Task: estimate the r²SCAN result for substitutional Nb on the Ge site in argutite (GeO2) (charge +1, atom: Ge with 6 O at 1.85 to 1.91 Å, 2.9 Å from the defect).
Answer: ground-state Bader charge of Ge 2.59 e and Bader charge difference Δq of Ge (defective minus pristine crystal) 0.01 e

Task: estimate the r²SCAN result for a Li interstitial in diamond-cubic Ge (at the measured lattice, charge +1, atom: Ge with 4 Ge at 2.44 to 2.50 Å and 1 Li at 2.53 Å, 2.5 Å from the defect).
Answer: ground-state Bader charge of Ge -0.14 e and Bader charge difference Δq of Ge (defective minus pristine crystal) -0.14 e

Task: estimate the r²SCAN result for substitutional Ge on the Y site in cubic Y2O3 (space group Ia-3) (charge -1, on the Y site with 6 O at 2.28 Å, atom: Ge with 3 O at 2.01 to 2.06 Å, part of the defect).
Answer: ground-state Bader charge of Ge 1.28 e

Q: What does r²SCAN on r²SCAN+rVV10 geometries give for a Ge atom (in GeH; bonded to H, and to 3 Ru of the surface) of reacted GeH4 (split into GeH (on Ru) and 3 × H (on Ru)) on bare Ru(0001) (coverage 0.99 per nm²) (remark: other products may be lower)?
A: The ground-state Bader charge of Ge is 0.48 e, the Bader charge of Ge with the core hole (hole charge included) is 0.17 e and the Bader electrons gained by the adsorbate upon core-hole creation (overestimates the charge transfer) is 1.22.

Task: estimate the r²SCAN result for Ge substituting for In at the (110) antiphase boundary in cubic InP (space group F-43m) (after in-plane rigid-body translation from the ideal configuration, in the +1 charge state).
Answer: QTAIM charge of Ge in the site adjacent to the fault plane 0.43 e, distance between germanium and its closest atom, for Ge on the site nearest the fault plane 2.374 Å, Bader charge on Ge in the bulk-like region far from the fault 0.78 e and dNN(Ge) far from the fault 2.381 Å

Q: What does r²SCAN give for a pair made of substitutional C on the O site and substitutional Ge on the Ga site in monoclinic Ga2O3 (charge +1, on the O site with 3 Ga at 1.84 to 1.94 Å and the Ga site with 4 O at 1.84 to 1.87 Å, atom: Ge with 3 O at 1.79 to 1.82 Å and 1 C at 1.91 Å, part of the defect)?
A: The ground-state Bader charge of Ge is 2.15 e.

Q: What does r²SCAN give for Ge substituting for Ru at the (110) antiphase boundary in cubic AlRu (space group Pm-3m) (displacement vector 1/2[1-11], after lateral displacement from the ideal structure)?
A: The QTAIM charge of Ge in the site adjacent to the fault plane is -0.72 e, the distance between germanium and its closest atom, for Ge on the site nearest the fault plane is 2.61 Å, the dNN(Ge) far from the fault is 2.721 Å and the relaxation volume far from the fault is 3.1 Å^3.

Q: What does r²SCAN (VASP) give for Ge_Al at the ISF on the (111) plane in cubic AlN (space group F-43m) (charge state +1)?
A: The QTAIM charge of Ge in the site adjacent to the fault plane is 2.0 e, the d_min(Ge–N) at the site closest to the fault plane is 1.869 Å, the Ge off-site displacement (site nearest the fault plane) is 0.00 Å, the Bader charge on Ge in the bulk-like region far from the fault is 2.0 e, the minimum Ge–N distance far from the fault plane is 1.879 Å and the distance of the Ge atom from its ideal site in the bulk-like region far from the fault is 0.00 Å.

Q: What does r²SCAN on r²SCAN+rVV10 geometries give for a Ge atom (in GeH3; bonded to 3 H, and to Si of the surface) of reacted GeH4 (split into GeH3 (on Si) and H (on Si)) on p(2×2) asymmetric-dimer reconstruction of clean Si(100) (coverage = 0.85/nm2) (remark: other products may be lower)?
A: The ground-state Bader charge of Ge is 0.83 e, the Bader charge of Ge with the core hole (hole charge included) is 0.59 e and the Bader electrons gained by the adsorbate upon core-hole creation (overestimates the charge transfer) is 0.71.